A Zn atom (bonded to 3 O; 2.32 Å from the defect) at an O vacancy holding one H (charge +1; as H on metal; the missing O was bonded to 1 In and 2 Zn; nearest metals In at 1.9 Å, Zn at 2.2 Å, Zn at 2.3 Å, Zn at 3.3 Å and In at 4.1 Å) in low-density amorphous structure of InGaZnO4 at 5.24 grams per cubic centimetre was studied in LAK on r2SCAN geometries (remark: such values missed their lab check; a learned potential made the glass; includes a lasting rearrangement of the glass), where its nuclear quadrupole coupling constant C_Q of ⁶⁷Zn equals 49.3 MHz.